First-principles data

r2SCAN+rVV10 run on clean (110)-oriented InSb surface, reaction H2S(g) → SH* + H* (dissociative adsorption; SH goes to the In atom and H to the Sb atom) at two bonded surface atoms (bare In and bare Sb), 1.80 nm² cell finished: Bader charge of the reacting Sb atom at the transition state = -0.30 e, Bader charge of the reacting In atom at the transition state = 0.69 e, Bader charge of the reacting S atom at the transition state = -0.36 e, Bader charge of the reacting H atom at the transition state = -0.10 e